Calculated properties

| compound | symmetry | case | method | ionisation energy [eV] |
|---|---|---|---|---|
| NiGeO3 | R-3 | (0001) surface, 9.1 Å film | DFT-PBEsol | 5.17 |